First-principles data

compound; case; functional; remark; result; experimental value
reaction SiH3Cl* → SiH3* + Cl* on Si-terminated IrSi(011) (axes b < a < c) precovered with 2.5 CH2CHCH2 per nm²; 1.57 nm² surface supercell; RPBE//rev-vdW-DF2; not checked against measurements; reaction energy at infinite separation of the adsorbed species -1.01 eV; -
amorphous HfO₂/monolayer WSe₂ stack; "Hf atom (bonded to 5 O at 2.03 to 2.13 Å; 2.0 Å from the defect's centre; 2.3 Å into the amorphous HfO2 from the interface) at an O vacancy (charge 0; 1.5 Å into the amorphous HfO2 from the interface) in a stack"; PBEsol ΔSCF on HSE06+D3(BJ) geometries; "atoms' shifts narrowly missed their lab check; one small model of the interface; the frozen core made Hf's shifts 21% too large in test molecules"; "Hf 4f core-level shift (CLS) referenced to the same atom in the defect-free cell -0.40 eV; initial-state term of ΔEB(Hf 4f) relative to the same atom in the defect-free model 0.10 eV; final-state relaxation contribution to the Hf 4f BE shift vs. the same atom with no defect -0.50 eV"; -
near-surface outward diffusion of atomic N in the Al-terminated Al₃Ta(110) slab; N coverage 4.3 atoms/nm² (3 per cell), most weakly bound atom moving from its most stable subsurface site (depth ≤ 2.15 Å) to its most stable surface site, the rest staying adsorbed; rev-vdW-DF2; not checked against measurements; "overall activation energy (no ZPE) 1.04 eV; zero-point energy correction to the barrier -0.03 eV; pre-exp. factor (300 °C) 8.6e+12 s⁻¹"; -
a-HfSiO₄; reaction Si-O + HCl → Si-Cl + H-O of one molecule with one Si-O bond, lowest among the bonds of this kind examined; PBE0-D3(BJ) on r2SCAN+rVV10 geometries; "the same calculation in r2SCAN+rVV10 missed its lab check on reaction energies; a learned potential made the glass; the search is unsure in glasses with a metal; the attacked bond doesn't fully break"; energy of reaction from the separated gas molecule and glass, negative when energetically favored -0.69 eV; -
dissociation of adsorbed Si₃H₈ into adsorbed SiH₃SiH₂ and SiH₃ on Si-terminated NbSi₂(101̄2) with 6.5 preadsorbed Br atoms per nm²; 1.53 nm² surface supercell; harmonic transition-state theory on rev-vdW-DF2; "this method missed its lab check on clean surfaces' barriers; the surface itself rearranges; the layer rearranges into a higher form than its reference, and a lower one may exist; an adsorbed state may be short-lived; only an estimate, as no saddle converged"; log10 kb (s⁻¹ per site, unit coverages) at 300 °C -10.5; -
vacant oxygen site near the boundary between the HfO₂ overlayer and gallium-terminated GaAs(001); 1.1 Å into the amorphous HfO2 from interface 2, the lower cation-terminated (001) face of GaAs against HfO2, at a site bonded to 1 Ga + 2 Hf; HSE06 hybrid DFT; "one site in one model; one charge is only metastable; includes a wider rearrangement of the stack; the defect moves or rebonds away from this site; not converged with the cell's size; a lower structure may be missing; this method missed its lab check; includes rebonding"; configuration-coordinate difference ΔQ between the +2 and 0 charge states 28.0 amu^½ Å; -
GaAs; copper on the gallium site, spin-polarized, total moment 1 μB at charge state -1 and 0 μB at charge state -2; DD-r2SCAN; -; "ε(2−/−) − Ev 0.58 eV; Ec − ε(2−/−) 0.77 eV"; GaAs (F-43m): defect level above the valence band 0.44 eV (for Cu, second acceptor level, Cu2-, substitutional), defect level above the valence band 0.15 eV (for Cu, double acceptor, first ionisation level)
the reaction Ru(dmbd)(CO)3* → Ru(CO)3* + dmbd* on Ru(0001) precovered with 7.5 CO per nm²; 1.59 nm² cell, dmbd: 2,3-dimethylbutadiene; rev-vdW-DF2; "this method missed its lab check on clean surfaces' barriers; DFT didn't follow the whole path; an earlier saddle may be higher"; "energy barrier for the surface reaction from the adsorbed initial state 2.24 eV; transition-state energy referenced to the vapor-phase reactant -1.07 eV"; -